## the reaction Ir(hfac)(CO)2* → Ir(CF3C(O)CC(CF3)O)(CO)2* + H* on Ir(111) precovered with 11.2 Al per nm², 1.61 nm² cell, hfac: hexafluoroacetylacetonate
harmonic transition-state theory on RPBE//rev-vdW-DF2 results
remark: the surface itself rearranges; it may split as it lands; the layer rearranges into a higher form than its reference, and a lower one may exist; the search may have missed a lower arrangement of the layer; only an estimate, as no saddle converged; may be too fast, as any rise to the separated fragments isn't counted; further bonds break past the saddle
log10 of the rate constant of the forward reaction in s⁻¹ at 200 °C: -12.1
log10 of the rate constant of the forward reaction in s⁻¹ at 300 °C: -7.6
log10 of the rate constant of the forward reaction in s⁻¹ at 400 °C: -4.4

## CH3OH* → CH3* + OH* on Ru(0001) precovered with 11.8 O atoms/nm², lateral cell area: 1.02 nm²
harmonic transition-state theory on r2SCAN+rVV10//rev-vdW-DF2 results
remark: the same calculation in rev-vdW-DF2 missed its lab check on clean surfaces' barriers; the barrier may be too high, as the path starts above the reactants' lowest state
log10 of the rate constant of the forward reaction in s⁻¹ at 200 °C: -10.2
log10 of the rate constant of the forward reaction in s⁻¹ at 300 °C: -6.1
log10 of the rate constant of the forward reaction in s⁻¹ at 400 °C: -3.1
log10 of the site-normalized backward rate constant in s⁻¹ at unit coverages, 300 °C: -2.4
log10 of the unblocked reaction probability per gas-surface encounter at 300 °C (no blocking by the layer): -14.7

## dissociation of adsorbed HCOOH into adsorbed HCOO and H on Mo(321) with 2.4 preadsorbed Cp ligands per nm², lateral cell area: 1.67 nm²
harmonic transition-state theory on rev-vdW-DF2 results
remark: this method missed its lab check on clean surfaces' barriers; the layer has a lower arrangement that the search missed
log10 of the rate constant of the forward reaction in s⁻¹ at 200 °C: 11.7
log10 of the rate constant of the forward reaction in s⁻¹ at 300 °C: 12.0
log10 of the rate constant of the forward reaction in s⁻¹ at 400 °C: 12.2
log10 of the site-normalized backward rate constant in s⁻¹ at unit coverages, 300 °C: -0.1

## Rh(100) surface reaction Rh(acac)3* + O* → Rh(CH3C(O)CHC(CH2)O)(acac)2* + OH*, acac: acetylacetonate
harmonic transition-state theory on rev-vdW-DF2 results
remark: this method missed its lab check on barriers
log₁₀(k1/s⁻¹), forward step, per site with θ = 1 for each adsorbed reactant, T = 200 °C: 4.3
log₁₀(k1/s⁻¹), forward step, per site with θ = 1 for each adsorbed reactant, T = 300 °C: 5.8
log₁₀(k1/s⁻¹), forward step, per site with θ = 1 for each adsorbed reactant, T = 400 °C: 6.8
log10 of the site-normalized backward rate constant in s⁻¹ at unit coverages, 300 °C: -10.2